## AlBiSe₂ in R3̄m, #166
r2SCAN+rVV10 results
distance between the nearest aluminum and selenium atoms: 2.53 Å
distance between the nearest bismuth and selenium atoms: 2.89 Å

## Ba8Sb5Br in I-4
r2SCAN+rVV10 results
distance between the nearest barium and antimony atoms: 3.42 Å
distance between the nearest barium and bromine atoms: 3.54 Å

## PuNp₃Rb₄O₁₂ in C2/m, #12
r2SCAN+U results
distance between the nearest neptunium and oxygen atoms: 2.03 Å
distance between the nearest plutonium and oxygen atoms: 2.15 Å
distance between the nearest rubidium and oxygen atoms: 3.03 Å

## FeSr₂F₆ in P2₁/c, #14
r2SCAN+U results
distance between the nearest iron and fluorine atoms: 1.98 Å
distance between the nearest strontium and fluorine atoms: 2.46 Å

## Nb₅Ti₅As₆ in Amm2, #38
r²SCAN results
distance between the nearest titanium and arsenic atoms: 2.52 Å
dNN(Ti–Ti): 2.56 Å
distance between the nearest niobium and arsenic atoms: 2.58 Å

## ZnN₂H₆Se₄ in P2₁, #4
r2SCAN+rVV10 results
distance between the nearest nitrogen and hydrogen atoms: 1.02 Å
distance between the nearest zinc and nitrogen atoms: 2.04 Å
dNN(Se–Se): 2.35 Å

## Y₃GeN₂ in P6₃/mmc, #194
r²SCAN results
distance between the nearest yttrium and nitrogen atoms: 2.39 Å
distance between the nearest yttrium and germanium atoms: 3.03 Å

## USc₂Ra₃O₉ in P3̄m1, #164
r²SCAN results
distance between the nearest scandium and oxygen atoms: 2.06 Å
distance between the nearest uranium and oxygen atoms: 2.09 Å
distance between the nearest radium and oxygen atoms: 2.94 Å

## Ga₅In in Immm, #71
r²SCAN results
dNN(Ga–Ga): 2.60 Å
distance between the nearest indium and gallium atoms: 3.11 Å

## In₅AgCa in P4/mmm, #123
r²SCAN results
distance between the nearest silver and indium atoms: 2.88 Å
dNN(In–In): 3.12 Å
distance between the nearest calcium and indium atoms: 3.26 Å

## alpha-dicobalt silicide
r²SCAN results
distance between the nearest cobalt and silicon atoms: 2.27 Å

## PbPd₂Ho₂ in P4/mbm, #127
r²SCAN results
dNN(Pd–Pd): 2.77 Å
distance between the nearest holmium and palladium atoms: 2.87 Å
distance between the nearest palladium and lead atoms: 3.09 Å

## Pu₂MgCs₂Se₆ in C2/m, #12
r2SCAN+rVV10 results
distance between the nearest magnesium and selenium atoms: 2.80 Å
distance between the nearest plutonium and selenium atoms: 2.82 Å
distance between the nearest cesium and selenium atoms: 3.58 Å

## Rh₆NiV₅ in Immm, #71
r²SCAN results
distance between the nearest vanadium and rhodium atoms: 2.57 Å
distance between the nearest nickel and rhodium atoms: 2.58 Å
dNN(V–V): 2.62 Å

## Ni2Pt6Ga in P42/mnm
r²SCAN results
distance between the nearest platinum and gallium atoms: 2.58 Å
distance between the nearest nickel and platinum atoms: 2.65 Å

## Pu₂Na₃F₈ in Cmmm, #65
r2SCAN+U results
distance between the nearest sodium and fluorine atoms: 2.29 Å
distance between the nearest plutonium and fluorine atoms: 2.38 Å

## RuAcLa₃ in C2/m, #12
r²SCAN results
distance between the nearest lanthanum and ruthenium atoms: 2.61 Å
distance between the nearest actinium and ruthenium atoms: 2.95 Å

## RbCs₃Po₂ in P4̄m2, #115
r2SCAN+rVV10 results
distance between the nearest cesium and polonium atoms: 3.84 Å
distance between the nearest rubidium and polonium atoms: 3.84 Å

## NaPu2F7 in R-3m
r2SCAN+U results
distance between the nearest plutonium and fluorine atoms: 2.21 Å
distance between the nearest sodium and fluorine atoms: 2.50 Å

## NiTlS in P2₁/c, #14
r2SCAN+rVV10 results
distance between the nearest nickel and sulfur atoms: 2.13 Å
distance between the nearest thallium and nickel atoms: 2.73 Å

## Mn₃NbTa₂ in P4/mmm, #123
r²SCAN results
distance between the nearest niobium and manganese atoms: 2.64 Å
distance between the nearest tantalum and manganese atoms: 2.64 Å

## GaPt₆La₂Si in Pmmn, #59
r²SCAN results
distance between the nearest platinum and silicon atoms: 2.39 Å
distance between the nearest platinum and gallium atoms: 2.50 Å
distance between the nearest lanthanum and platinum atoms: 3.10 Å

## ZrNbSi in P4/nmm
r²SCAN results
dNN(Nb–Nb): 2.70 Å
distance between the nearest niobium and silicon atoms: 2.73 Å
distance between the nearest zirconium and silicon atoms: 2.81 Å

## Co₂CaSbN in Cmcm, #63
r²SCAN results
distance between the nearest cobalt and nitrogen atoms: 1.73 Å
distance between the nearest cobalt and antimony atoms: 2.55 Å
distance between the nearest calcium and nitrogen atoms: 2.63 Å

## SnIr₄Mg₅ in C2/m, #12
r²SCAN results
distance between the nearest magnesium and iridium atoms: 2.65 Å
distance between the nearest iridium and tin atoms: 2.69 Å
distance between the nearest magnesium and tin atoms: 2.75 Å

## NpAc₂N₂Te₂ in C2/m, #12
r2SCAN+rVV10 results
distance between the nearest neptunium and nitrogen atoms: 2.07 Å
distance between the nearest actinium and nitrogen atoms: 2.57 Å
distance between the nearest neptunium and tellurium atoms: 3.17 Å

## AgK₂SbS₄ in Pnn2, #34
r2SCAN+rVV10 results
distance between the nearest antimony and sulfur atoms: 2.35 Å
distance between the nearest silver and sulfur atoms: 2.48 Å
distance between the nearest potassium and sulfur atoms: 3.16 Å

## TiFe₃Bi₃BaO₁₂ in R3, #146
r2SCAN+U results
distance between the nearest titanium and oxygen atoms: 1.85 Å
distance between the nearest iron and oxygen atoms: 1.96 Å
distance between the nearest bismuth and oxygen atoms: 2.23 Å
distance between the nearest barium and oxygen atoms: 2.69 Å

## C₁₁H₁₅N₃O₆S in P2₁, #4
r2SCAN+rVV10 results
distance between the nearest hydrogen and oxygen atoms: 0.97 Å
distance between the nearest hydrogen and nitrogen atoms: 1.02 Å
distance between the nearest carbon and hydrogen atoms: 1.08 Å
distance between the nearest carbon and oxygen atoms: 1.23 Å
distance between the nearest carbon and nitrogen atoms: 1.36 Å
distance between the nearest oxygen and sulfur atoms: 1.45 Å

## In₆AsO₁₂ in R3̄, #148
r²SCAN results
distance between the nearest arsenic and oxygen atoms: 1.85 Å
distance between the nearest indium and oxygen atoms: 2.06 Å

## C₁₄H₃₄N₁₂O₁₂S₄ in P1̄, #2
r2SCAN+rVV10 results
distance between the nearest hydrogen and nitrogen atoms: 1.01 Å
distance between the nearest carbon and hydrogen atoms: 1.08 Å
distance between the nearest carbon and nitrogen atoms: 1.32 Å
dNN(C–C): 1.39 Å
distance between the nearest oxygen and sulfur atoms: 1.46 Å

## Cr₄MgS₈ in F4̄3m, #216
r²SCAN results
distance between the nearest chromium and sulfur atoms: 2.36 Å
distance between the nearest magnesium and sulfur atoms: 2.38 Å